| Crystal | Symmetry | Case | Functional | Remark | Calculated E_g [eV] |
|---|---|---|---|---|---|
| In2GaPAs2 | Cm, no. 8 | ε_biax = +1% in the (001) plane | HSE06+D4 | doubtful: the step to a band edge, which was taken from another method's bands, may not hold here | 0.9 |